1. Ga3As2Sb [Imm2, no. 44]: PET-OMat-S (machine-learned potential) E_form -0.25 eV atom⁻¹
2. CdHgTe2 [P-4m2, no. 115]: MACE-MPA-0 (machine-learned potential) enthalpy of mixing ΔH_mix from the F-43m end members CdTe and HgTe 1.622 meV atom⁻¹
3. Sc4In3N7 [C2/m], S substituting for N (site 3 of 4), 1 in 14: SevenNet-0 (machine-learned potential) substitution energy E_sub 0.94 eV
4. (111) Li2O surface [Fm-3m, no. 225], 13.2 Å thick film: r2SCAN calculated band gap Eg 3.49 eV [observed: bulk Li2O (Fm-3m): band gap 8.0 eV (single crystal)]
5. WMoO6 [Pm, no. 6], isolated sheet, 1L: PBE0@PBE (remark: doubtful) valence band maximum below the vacuum level 9.71 eV
6. Sc6GaTe2 [P-62m, no. 189]: PBE density of states within about 0.4 eV of the Fermi energy 1.069 states/eV per atom
7. Ge3Si3C2 [P3m1], Al substituting for Ge (next to 1 Ge and 3 Si), 1 in 12: r2SCAN substitution energy E_sub 0.50 eV
8. NbWMo2S8 [P3m1, no. 156], neutral Mo-site vacancy (site 1 of 2), 36-atom host supercell: GFN1-xTB (tight binding) density of states within about 0.4 eV of the Fermi energy 0.483 states/eV per atom